intermetallic Mn2Ni4Zn3 (0 0 1) (C2/m), 22.1 Å thin film / HSE06 hybrid DFT / calculated E_gap 0.00 eV
HfAuZn4 (P6/mmm), (11-20) surface, 6.4 Å film / r²SCAN+D3(BJ)+SOC / calculated E_gap 0.00 eV
In2Ga3PAs4 (Imm2), (010) surface, 10.2 Å film / HSE06 hybrid DFT / calculated E_gap 1.20 eV
B3 N2 P1 (Cmcm) / r²SCAN+rVV10 / calculated E_gap 1.08 eV
radium telluride RaTe (Fm-3m), (0 0 1) slab, 10.7 Å thin film / HSE06 hybrid DFT / calculated E_gap 2.60 eV
intermetallic NbNiSn (F-43m) / DFT-LDA / calculated E_gap 0.00 eV
barium silver fluoride BaAgF6 (C2/m), (0 1 0) slab, 3.8 Å thin film / GGA-PBEsol / calculated E_gap 0.00 eV
barium cobalt oxide BaCoO3 (Cmcm), (0 1 0) slab, 9.6 Å thin film / HISS / calculated E_gap 2.75 eV
intermetallic Sc4RhAu2Ag (10-10) (R-3m), 5.4 Å thin film / HSE06 hybrid DFT / calculated E_gap 0.00 eV
Be1 S1 Se2 Zn2 (1 0 0) (Imm2), 5.7 Å thin film / sX-LDA / calculated E_gap 2.56 eV
tungsten molybdenum chromium nitride WMo2CrN4 (P-6m2) / BEEF-vdW / calculated E_gap 0.00 eV
intermetallic RuRhAl2 (1 1 0) (Fm-3m), 10.5 Å thin film / HSE06 hybrid DFT / calculated E_gap 0.00 eV
intermetallic CoZnSn, (100) slab, ca. 10 Å thick, in the ordered crystal's own setting, outermost Co sites occupied by Fe / HSE06 hybrid DFT / calculated E_gap 0.00 eV
ordered Cs0.2Rb0.8Br (0 0 1) (I4/mmm), 17.3 Å thin film / GGA-PBEsol / calculated E_gap 4.22 eV
Mo5S7SeTe2 (Cm), sheet, 1 layer / rev-vdW-DF2 / calculated E_gap 1.45 eV
intermetallic Mg6InGa5 (0 1 0) (C2/m), 6.4 Å thin film / HSE06 hybrid DFT / calculated E_gap 0.00 eV
VB (Pnma), (001) surface, 6.4 Å film / HSE06 hybrid DFT / calculated E_gap 0.00 eV; vs experimental value: bulk VB (Cmcm): band gap = 0 eV (metallic, no gap)
niobium copper gallium carbide Nb4CuGaC2 (P-6m2), (11-20) slab, 6.2 Å thin film / r2SCAN meta-GGA / calculated E_gap 0.00 eV
ZrRh3Zn2 (P-3m1) / HSE06 hybrid DFT / calculated E_gap 0.00 eV
ZrGe3 (Cmcm), (001) surface, 9.6 Å film / HISS / calculated E_gap 0.00 eV
C1 O2 Zr6 (10-10) (P-31m), 14.6 Å thin film / r²SCAN+rVV10 / calculated E_gap 0.00 eV
gold gallium selenide AuGaSe2 (Pna21), (1 0 0) slab, 10.1 Å thin film / TASK / calculated E_gap 1.14 eV
ordered Hf0.5Ti0.5Ni (0 1 0) (P21/m), 7.9 Å thin film / HISS / calculated E_gap 0.00 eV
As1 Hf1 P1 (P4/nmm) / DFT-LDA / calculated E_gap 0.00 eV
intermetallic RuFeIr3, (001) slab, ca. 10 Å thick, in the ordered crystal's own setting, outermost Ir sites occupied by Co / vdW-DF-C09 / calculated E_gap 0.00 eV
intermetallic Ta8Pb (I4/mmm) / HSE06 hybrid DFT / calculated E_gap 0.00 eV
lanthanum rhodium selenide La3RhSe2 (I4/mmm) / HSEsol / calculated E_gap 0.00 eV
Cu8Pt3 (C2/m) / optPBE-vdW / calculated E_gap 0.00 eV
zincblende ZnTe / PBEsol+U / calculated E_gap 1.36 eV; vs experimental value: band gap = 2.26 eV (bulk)
BaPb3, (0001) film, about 14 Å thick, with In for the outermost Pb / HSE06 hybrid DFT / calculated E_gap 0.00 eV
HfTi5In6 (Immm), (001) surface, 6.3 Å film / HSE06 hybrid DFT / calculated E_gap 0.00 eV
ordered Hg0.75Zn0.25Se (I-42m) / GGA-PBEsol / calculated E_gap 0.00 eV